Compound, Space group, System, Theory, Remark, Result
"hydroxylated monoclinic ZrO2(-111), with 4.5 bridging OH per nm²", -, "reaction MoOF4 → MoOF3* + F*, 1.33 nm² cell, gas at 10 Pa", transition-state theory on rev-vdW-DF2//r²SCAN+rVV10, this method missed its lab check on sticking probabilities; includes a rearrangement of the surface; with estimated vibrations, log10 of the forward rate constant from the adsorbed state (s⁻¹) at 250 °C 1.0
inward diffusion of N at the ferromagnetic Co(0001) surface, -, "N areal density 2.1 nm⁻², from the energetically preferred site in the top 2.15 Å to that 2.15–4.3 Å below the surface", BEEF-vdW + harmonic transition-state theory on rescaled rev-vdW-DF2 geometries and vibrations, -, log₁₀(k/s⁻¹) at 200 °C -2.1; log₁₀(k/s⁻¹) at 300 °C 0.5; log₁₀(k/s⁻¹) at 400 °C 2.4
the gas-phase dissociative electron attachment e⁻ + TaMeCl3 → TaMeCl2 + Cl⁻, -, -, PBE0-D3(BJ)//ωB97X-D3(BJ), not checked against measurements; a ground state's spin is unsure, thermochemical threshold at 0 K 1.10 eV
Mo, Im-3m, "sheared along [11-1] on (112), cell otherwise free to relax", RPBE, -, shear stress based on instantaneous area at a shear strain γ of 1.4% 1.74 GPa; shear stress based on instantaneous area at a shear strain γ of 3.5% 4.33 GPa; shear stress based on instantaneous area at a shear strain γ of 7% 8.33 GPa; shear stress based on instantaneous area at a shear strain γ of 10.5% 11.5 GPa; shear stress based on instantaneous area at a shear strain γ of 14% 13.9 GPa; shear stress based on instantaneous area at a shear strain γ of 17.5% 15.5 GPa
amorphous InGaZnO4 (cooled at 270 K/ps), -, "Ga atom (bonded to 4 O; 3.90 Å from the defect) at an O vacancy (charge +2; the missing O was bonded to 1 In, 1 Ga and 1 Zn; nearest metals In at 1.9 Å, Zn at 2.0 Å, Ga at 2.5 Å, Ga at 3.1 Å and Ga at 3.3 Å)", r²SCAN, such values missed their lab check; a learned potential made the glass, ⁷¹Ga quadrupole coupling C_Q (eQV_zz/h) 14.8 MHz; EFG asymmetry parameter η 0.23
"AlN (wurtzite), In content 8.33% of cation sites", -, "(0001) layer biaxially strained by -3%, one Al44In4N48 quasirandom cell, no configurational averaging", LDA, the same calculation in r2SCAN+rVV10 missed its lab check, "ion-clamped dielectric constant perpendicular to c 4.58; ε_∞,∥ 4.89"
CH3C(N)N* on Cu(111), -, -, rev-vdW-DF2, this method missed its lab check, "ΔE_f (vs. CH4(g), NH3(g), H2(g)) 4.14 eV"
gas-phase reaction AlH2Br → AlBr + H2, -, -, transition-state theory on CCSD(T)//PBE0-D3(BJ) with Lindemann falloff, the same calculation in ωB97M-V missed its lab check on main-group rates, log10(k/s⁻¹) at 300 °C and 100 Pa N2 -16.3